Simulation summary

LuGdO₃ in P3m1 by MACE-MPA-0 (machine-learned potential) => lowest optical phonon at the zone centre (negative if imaginary) 91.15 cm⁻¹
molybdenum phosphide in P6₃/mmc, (0001) in-plane biaxial strain of +3%, no out-of-plane cell relaxation by LDA => lowest optical phonon at the zone centre (negative if imaginary) 167.0 cm⁻¹
TaSi₅C₆ in P31m by PET-OMat-S (machine-learned potential) => lowest optical phonon at the zone centre (negative if imaginary) 177.5 cm⁻¹
Al₂NP in R3m, +1% axial strain in the [112̄0] direction by PBE+D3 => lowest optical phonon at the zone centre (negative if imaginary) 153.7 cm⁻¹
perovskite cesium cadmium fluoride by PBEsol => lowest optical phonon at the zone centre (negative if imaginary) 77.25 cm⁻¹, mean electronic relative permittivity 2.684
NaScPd₆O₈ in Pm3̄ by PBEsol => lowest optical phonon at the zone centre (negative if imaginary) 126.1 cm⁻¹
Ge3Si3N8 in R3 by PET-OMat-S (machine-learned potential) => lowest optical phonon at the zone centre (negative if imaginary) 168.5 cm⁻¹
Sr₂ZrTiO₆ in I4/m by PBEsol => lowest optical phonon at the zone centre (negative if imaginary) -31.77 cm⁻¹, mean electronic relative permittivity 5.385, long-wavelength refractive index (mean over directions) 2.321, birefringence (extraordinary less ordinary index) 0.019
trigonal selenium, +1% biaxial strain parallel to (0001) by PBE+D3(BJ) => lowest optical phonon at the zone centre (negative if imaginary) 123.0 cm⁻¹
aluminum orthophosphate in I4̄, (001) in-plane biaxial strain of -2.25%, no out-of-plane cell relaxation by PBEsol => lowest optical phonon at the zone centre (negative if imaginary) 131.6 cm⁻¹
LiGa in Fd-3m by PBEsol => lowest optical phonon at the zone centre (negative if imaginary) 175.4 cm⁻¹
wurtzite magnesia, lattice fixed to that of ZnO by SevenNet-l3i5 (machine-learned potential) => lowest optical phonon at the zone centre (negative if imaginary) 170.1 cm⁻¹
L12 LuAl₃ in Pm3̄m, -1% biaxial strain parallel to (001) by PBEsol => lowest optical phonon at the zone centre (negative if imaginary) 183.9 cm⁻¹
tellurium-I by PBE+D3(BJ) => lowest optical phonon at the zone centre (negative if imaginary) 80.31 cm⁻¹
BeCdSeS in Pmm2 by SevenNet-l3i5 (machine-learned potential) => lowest optical phonon at the zone centre (negative if imaginary) 76.15 cm⁻¹
Cs₄SnS₄ in P4̄3m by PBE => lowest optical phonon at the zone centre (negative if imaginary) 24.89 cm⁻¹